First-principles data

Compound	Symmetry	System	Functional	Remark	Result
orthorhombic Rh2Sb	No. 62	(1 0 0) facet, 11.4 Å thick layer	N12	-	density of states within about 0.4 eV of the Fermi level 0.878 states/eV per atom
orthorhombic LaScAl4	No. 51	-	DFT (PBEsol)	-	density of states within about 0.4 eV of the Fermi level 0.569 states/eV per atom
tetragonal LaRuGe	No. 129	-	DFT (r2SCAN)	-	density of states within about 0.4 eV of the Fermi level 0.667 states/eV per atom
Mg2Rh5ZnB2	P4/mbm	-	DFT (r2SCAN)	-	density of states within about 0.4 eV of the Fermi level 0.315 states/eV per atom
tetragonal GdFeSi	No. 129	germanium on the silicon site, site fraction 1/8	DFT (r2SCAN)	doubtful: it relaxed to a cell whose proportions differ from the given one's by over 8%	density of states within about 0.4 eV of the Fermi level 0.610 states/eV per atom; spin polarisation near the Fermi level -8.88 %; net spin moment of the cell 81.96 μB; largest spin moment on one atom 7.314 μB
Ra2HgAs2	P4/mbm	Se substituting for As, 1 in 12	OFR2	-	density of states within about 0.4 eV of the Fermi level 0.358 states/eV per atom
Ti3ZnC2 MAX phase	-	-	SOGGA	-	density of states within about 0.4 eV of the Fermi level 0.522 states/eV per atom
triclinic HfTiZr2Se2Te6	No. 1	-	rVV10	-	density of states within about 0.4 eV of the Fermi level 0.365 states/eV per atom; energy of mixing from HfZrSeTe3 and TiZrSeTe3 in the Cm structure 2.583 meV/atom